Calculated properties

NiBi2F8 (C2/m) was studied in r²SCAN+rVV10 (remark: not the ground state; doubtful), where its electron effective mass equals 7.81 m_0.

AuSnBi (F-43m) was studied in v2-sregTM, where its density of states within about 0.4 eV of the Fermi energy equals 0.401 states/eV per atom.